[PBE+D3(BJ)] lutetium(III) oxide (Ia-3), neutral Vac_Lu center (site 2 of 2), 40-atom cell, O-rich growth conditions (remark: doubtful: it includes the strain energy of another functional's geometry): formation energy = 4.10 eV
[GGA-PBE] SrScIr4 (F-43m), neutral Ir_Sc center, 24-atom host supercell, chemical potentials taken from the elemental phases (remark: doubtful: it includes the strain energy of another functional's geometry): formation energy = 4.40 eV
[PBE+D3] gallium(II) sulfide (R3m), 2D sheet, layer count 1: electron affinity = 3.53 eV
[HSE06@PBE] wurtzite indium(III) phosphide(11-20), 6.3 Å thick: ionization potential (IP) = 5.88 eV [experiment: InP (F-43m): ionisation energy 5.7 eV (photoemission threshold)]
[HSE] La4MgOS6 (P63mc), neutral Vac_S center (3-fold site), 24 atoms per supercell: theoretical widest band gap in the vicinity of the Fermi level = 2.199 eV, theoretical energy gap between occupied and unoccupied states = 0.843 eV
[GGA-PBEsol] Na2Cd3Se2S2 (Cmm2): average distance from Se to its 5 nearest neighbors = 2.719 Å
[GGA-PBEsol] Hf3S5Se (R3), 2D sheet, 3 layers thick: electron affinity = 5.20 eV
[LAK] TiMo (Pm-3m), Ta_Mo center, 1 in every 16 substituted (remark: doubtful: it includes the strain energy of another functional's geometry): substitution energy = 0.02 eV